First-principles data

r2SCAN meta-GGA run on interstitial C at the coincidence interface of Si-terminated NiSi2(111) with Ti-terminated TiN(111), one solute atom per 0.88 nm², matched at 7:12 surface cells, rotated by 10.9°, TiN strained by -2.8% and -2.8% (remark: this method missed its lab check; an idealized interface, with no sites tried inside the TiN; the conductor would break within itself first) finished: solute-induced change in the work of separation per solute atom in the Rice-Wang model, solute on the TiN side after fracture (negative = embrittling) = -0.98 eV, change in work of separation per unit area, solute on the TiN fracture surface = -0.18 J/m^2
ωB97M-V//ωB97X-D3(BJ) run on gas-phase fragmentation of the MgFCl⁻ anion to F⁻ and neutral MgCl (remark: not checked against measurements) finished: dissociation energy at 0 K = 3.45 eV
HSE06-D3//r²SCAN+rVV10 run on Ta(NMe2)5 adsorbed on hydroxylated bixbyite Y2O3(111), with 3.1 bridging OH per nm², coverage 0.52 per nm², intact (remark: not checked against measurements) finished: adsorption energy, defined as E(adsorbate/surface) − E(surface) − E(free adsorbate) = -1.49 eV
r2SCAN meta-GGA run on H interstitial in amorphous Ga-Zn-O (Ga:Zn = 5:1) (remark: a learned potential made the glass; not checked against measurements; the RPA puts such levels lower in energy) finished: standard deviation across defect sites of the +1/-1 thermodynamic transition level (non-hydride configurations excluded at charge -1) = 0.20 eV
ωB97M-V/C-PCM//B3LYP-D4 with no outer waters run on formation of [Ga(CH4N2O)(H2O)5]³⁺ from [Ga(H2O)6]³⁺ and CH4N2O in water with loss of H2O, ligand, in any protonation state: urea (remark: the same calculation in ωB97M-V/SMD missed its lab check) finished: log10 K_assoc at T = 25 °C = 5.8
HSE06 ΔSCF on r²SCAN+rVV10 geometries run on amorphous Al2O3 with 7.2 OH per nm², surface Al atom (bonded to 5 O, and to O of the adsorbate; 1.9 Å below the adsorbate-free surface's top heavy atom) beside intact adsorbed acetylacetone (enol), coverage 0.90 per nm² (remark: one small patch, and a learned potential made the glass; the surface is metastable, as it has a lower form) finished: XPS chemical shift of Al 2p3/2 from the substrate component = 0.77 eV
r²SCAN+rVV10//rev-vdW-DF2 run on CFCO adsorbed on the Ru(0001) surface (remark: the same calculation in rev-vdW-DF2 missed its lab check) finished: formation energy referenced to gas-phase H2O, CH4, HF and H2 = 3.33 eV
HSE06 on r²SCAN geometries run on InGaZnO4 in the amorphous state, Ga atom (bonded to 5 O; to 4 O without the defect; 2.82 Å from the defect) at an O vacancy holding two H (charge +2; as one H on metal and a hydroxyl; the missing O was bonded to 2 In, 1 Ga and 1 Zn; nearest metals Ga at 2.0 Å, In at 2.2 Å, Zn at 2.5 Å, In at 2.5 Å and Zn at 3.2 Å) (remark: such values missed their lab check; a learned potential made the glass) finished: C_Q(⁷¹Ga) = 21.7 MHz
transition-state theory on HSE06-D3(BJ)//r²SCAN+rVV10 run on a-Si3N4 surface bearing 4.3 NH2 groups and 4.3 NH groups per nm², TiCl4 adsorbed on a full inhibitor layer of acetylacetone (enol) (bound by Hacac + NH2* → C5H7O2* + NH3; 3.4 per nm²), less one molecule per cell,, 1.16 nm² cell (remark: not checked against measurements; one patch of a glass that a learned potential made; the slab has a lower form; with estimated vibrations) finished: activation energy for molecular desorption from the Arrhenius equation at 250 °C = 1.05 eV, log10 of the first-order rate constant for molecular desorption in s⁻¹ at 150 °C = 5.7, log10 of the first-order rate constant for molecular desorption in s⁻¹ at 250 °C = 8.1, log10 of the first-order rate constant for molecular desorption in s⁻¹ at 350 °C = 9.7
PBE0-D3(BJ)//ωB97X-D3(BJ) run on gas-phase ion-pair formation e⁻ + AlMe3(SMe2) → AlMe3⁻ + Me2S⁺ + e⁻ (remark: not checked against measurements) finished: 0 K thermochemical threshold energy = 9.21 eV
r2SCAN meta-GGA run on 4H-silicon carbide (P6_3mc), carbon-site sulfur, in its lowest form at each charge (remark: not checked against measurements) finished: transition level ε(+1/0) measured from the VBM = 2.30 eV, d(ET − EV)/dp, +1/0 level = 5 meV/GPa, pressure coefficient of the energy separation from the (+1/0) level up to the CBM = -3 meV/GPa; vs lab value: SiC (4H, P63mc): defect level below the conduction band = 0.275 eV (for S, donor, shallower level, assigned to hexagonal site, Hall effect)
DLPNO-CCSD(T)/CBS//B3LYP-D4 plus ωB97M-V/SMD solvation run on reaction of H2O with SiF2(OH)2 in water to give HF and SiF(OH)3, undissociated molecules at 1 mol/L in pure water, no explicit solvent (remark: checked against only a few measurements; the continuum hydrates HF too weakly) finished: Gibbs free energy of reaction at 25 °C = 30.2 kJ mol⁻¹
r²SCAN+rVV10 run on mono-H-terminated Si(111), one H per top-layer Si, etch step (*Si)GeH(OH)2 → *SiH + Ge(OH)2(g) (Ge(OH)2 leaving), 1.15 nm² cell (remark: this method missed its lab check on desorption) finished: ΔE to the separated products = 0.75 eV, energy change on desorption of the gaseous product = 0.19 eV
ωB97X-D3(BJ) run on transition state of the gas-phase reaction RuCp2 + SiF(OSiH3)3 → RuCpF + Si(OSiH3)3(cyclo[CHCHCHCHCH]), singlet path, step 2 of 2; second reactant: a molecular model of a fluoride; surface modeled: silica finished: r(Ru–C) of the scissile bond = 2.18 Å, MBO(Ru–C) for the bond broken during the reaction = 2.03, r(Si–F) of the scissile bond = 1.83 Å, MBO(Si–F) for the bond broken during the reaction = 0.54, Ru-F bond distance (bond that forms during the reaction) = 2.13 Å, ruthenium-fluorine bond order from Mayer analysis for the bond that the reaction forms = 0.24
r2SCAN meta-GGA run on H interstitial in amorphous Ga-Zn-O (Ga:Zn = 2:1), charge +1, as a hydroxyl whose O is bonded to Ga at 1.88 Å, Ga at 1.93 Å, with the next O 2.07 Å from H (remark: a learned potential made the glass; this method's wavenumbers just missed their lab check) finished: harmonic O–H bond-stretching wavenumber = 3588 cm^-1, O–H distance = 0.973 Å, H Bader charge = 0.63 e
HSE06 hybrid DFT run on SiO2 on the (001) surface of relaxed Si0.5Ge0.5, Si atom (bonded to 4 O at 1.61 to 1.63 Å; 5.7 Å into the amorphous SiO2 from the interface) in a stack (remark: one small model of the interface; the alloy is an ordered stand-in) finished: ground-state IAO charge of Si = 1.86 e
ωB97M-V/C-PCM//B3LYP-D4 run on Ge–Ge bond rupture on HF2⁻ attack in aqueous medium (germanium represented by the cluster GeH(GeH3)2–GeH3), 3 further explicit waters, etchant at 1 mol/L, an alternative to the lowest path found, direct path with no adduct (remark: this method missed its lab check; rough, as a constrained structure stands in for a saddle; ωB97M-V's barriers for Ge and SiGe are far above those from measured etch rates) finished: free energy of activation ΔG_act (25 °C, max. rise from reactants or any prior minimum) = 172.3 kJ mol⁻¹
transition-state theory with Eckart tunneling on ωB97M-V//ωB97X-D3(BJ) run on the gas-phase oxidative addition Co(CO)2(NO) + SiH2Cl2 → CoH(SiHCl2)(CO)2(NO) (remark: this method missed its lab check on rates; in ωB97M-V at 300 °C it's limited by the product's own Gibbs energy, so only an upper bound; spin-contaminated; part of the path wasn't followed, so the barrier may be higher; overstated, as the saddle lies below the reactants; may be far slower at low pressure; the bond is only partly broken in the product) finished: log₁₀[k∞(100 °C)/(cm³ molec⁻¹ s⁻¹)] = -9.9, log₁₀[k∞(200 °C)/(cm³ molec⁻¹ s⁻¹)] = -10.9, log₁₀[k∞(300 °C)/(cm³ molec⁻¹ s⁻¹)] = -11.7, log₁₀[k∞(400 °C)/(cm³ molec⁻¹ s⁻¹)] = -12.3
r²SCAN+rVV10//rev-vdW-DF2 run on MoCp(CO)2 adsorbed on Mo(110) precovered with 11.4 O per nm², 1.75 nm² cell (remark: the same calculation in rev-vdW-DF2 missed its lab check on clean surfaces; the layer has a lower arrangement that the search missed) finished: ΔEf [Mo(s), CH4(g), H2O(g), H2(g) reference] = 7.44 eV, E_ads − E_ads(clean surface), positive if weaker = 1.75 eV
r2SCAN meta-GGA run on amorphous phase of In-Ga-Zn-O with 1:1:2 cation stoichiometry, H atom (neighbours In at 1.81 Å (which has 5 O), Zn at 1.94 Å (3 O); nearest O at 2.42 and 2.63 Å) at an O vacancy holding one H (charge -1; as H on metal; the missing O was bonded to 2 In and 2 Zn; nearest metals Zn at 1.6 Å, In at 1.9 Å, Zn at 2.3 Å, In at 2.8 Å and Zn at 3.5 Å) (remark: such values missed their lab check, which had only other elements; a learned potential made the glass; metals trap two of the electrons, and in HSE06 such forms are almost never as stable as charge +1) finished: quadrupolar coupling C_Q(²H) = 0.056 MHz, quadrupolar asymmetry parameter ηQ = 0.09
GGA-PBEsol run on rocksalt-structured MgO, (111) film at +1% biaxial strain, space group R-3m, pseudocubic axes a ≤ b ≤ c (remark: the same calculation in PBEsol on the r2SCAN+rVV10 structure missed its lab check) finished: high-frequency dielectric constant along a = 3.20, optical dielectric constant along the b axis = 3.20, high-frequency dielectric constant along c = 3.20
DD-RSH-CAM run on HfO2 (hafnium oxide) (Pca2_1), oxygen-site hydrogen, on the 4a site with 4 Hf + 3 O neighbours at a mean 2.33 Å (remark: this charge state isn't settled) finished: shortest H–Hf bond length, q = -3 = 1.98 Å, off-centre displacement of the H atom at charge -3 = 1.50 Å
HSE06 on r²SCAN geometries run on amorphous phase of In-Ga-Zn-O with 5:1:6 cation stoichiometry, H atom (neighbours In at 1.78 Å (which has 4 O); nearest O at 2.45 and 2.47 Å) at an O vacancy holding one H (charge 0; as H on metal; the missing O was bonded to 2 In and 2 Zn; nearest metals In at 2.0 Å, Zn at 2.0 Å, In at 2.2 Å, Zn at 2.7 Å and Ga at 3.6 Å) (remark: a learned potential made the glass; this form is never the stable one in HSE06) finished: atomic s spin population ρs in the PAW sphere = 0.016 electrons
transition-state theory on r²SCAN+rVV10 run on hydrogenated amorphous silicon carbide (a-SiC:H, 42 at.% H, Si40C44H60 cell), one Kr atom, at one cell's bottleneck, centred 1.42 Å from the nearest atom of the undisturbed glass, closest contact Kr to H 2.28 Å (remark: not checked against measurements; the glass is a bond-switching model; uncertain by an order of magnitude or more; a real film may be far more permeable) finished: log10(P in mol/m/s/Pa) for the given cell, dilute-gas regime, 25 °C = -68.0, log10(P in mol/m/s/Pa) for the given cell, dilute-gas regime, 200 °C = -48.3, log10(P in mol/m/s/Pa) for the given cell, dilute-gas regime, 400 °C = -38.2
ωB97X-D3(BJ) run on gaseous AlOBr, name: bromooxoaluminium finished: q_Hirshfeld(Al) = 0.67 e, q_Hirshfeld(O) = -0.58 e, q_Hirshfeld(Br) = -0.09 e
r²SCAN-D4/SMD//B3LYP-D4 run on Si-O acid hydrolysis step in PSG wet etching by aqueous H3O⁺ (cluster model SiF3-OPO(OH)2), 3 further explicit waters, etchant at 1 mol/L, associative path (remark: this method missed its lab check; the change with temperature is unreliable; probably too high, as the hydronium must stay beside the bond) finished: common logarithm of the transition-state theory (TST) rate per bond per second in 1 molar etchant at 80 °C = 7.8, common logarithm of the transition-state theory (TST) rate per bond per second in 1 molar etchant at 160 °C = 6.6
r²SCAN+rVV10 run on cluster of 5 Ir atoms on the bare GaN(10-10) surface, lowest flat-lying form finished: min. d(Ir–Ir), intracluster = 2.34 Å, distance to the nearest surface N atom = 1.90 Å, cluster charge by Bader (QTAIM) partitioning = -0.17 e, total Hirshfeld spin moment of the cluster = 2.6 Bohr magnetons, adhesion energy of the cluster to the support, without cluster relaxation energy (positive = attractive) = 9.42 eV
rev-vdW-DF2 run on (101) surface of α-cristobalite SiO2 with 4.9 Q³ silanols/nm², band of the rock of CH3 bonded to N (the 3rd highest in wavenumber of 3 such; 2 modes per cell) at the reacting site after the step O-Hf(C5H5)(NMe2)2* → O-HfH(C5H5)(NMe2)* + MeN=CH2 (earlier: HfCp(NMe2)3 binds at O-H and loses NMe2 as HNMe2), 1.6 nm² cell (remark: not checked against measurements; the product may have lower forms) finished: out-of-plane IR intensity per cell = 5.6 km/mol
r2SCAN meta-GGA run on β-gallium oxide (C2/m), vacancy-mediated aluminum diffusion on the gallium sublattice, path: the lowest for long-range travel along one line, charge -3 (remark: depends on the cell's size; a rival form or path lies close; not checked against measurements) finished: volume of migration, defined as +∂Em/∂p = 5.8 Å3, strain derivative of the migration barrier for biaxial strain in the (001) plane (tensile positive) = -57 meV/%, slope of the hopping barrier versus tensile strain for uniaxial loading along [100] = 93 meV/%
GGA-PBEsol run on aluminum vacancy at the aluminum-terminated (001) face of Al3Nb in the D022 structure, ideal cut, lowest-energy termination (remark: the same calculation in r2SCAN missed its lab check on pure metals' adatoms; this ideal face wouldn't be stable in equilibrium) finished: migration activation energy = 0.39 eV
PBE0-D3(BJ)//ωB97X-D3(BJ) run on gaseous PtOBr⁻, triplet, anion of: bromooxoplatinum (remark: the singlet is spin-contaminated, so the true gap is probably about twice this) finished: ΔE(triplet → singlet) excluding zero-point energy = 0.31 eV
HSE06+rVV10 on r²SCAN+rVV10 geometries run on one Pt atom on free-standing monolayer 1T-PtSe2 with one Pt vacancy, where it lands from above, in a periodic sheet of 47 atoms finished: E_HOMO vs. vacuum level on the side with the atom = -5.39 eV, LUMO energy referenced to vacuum at the atom-bearing face = -4.56 eV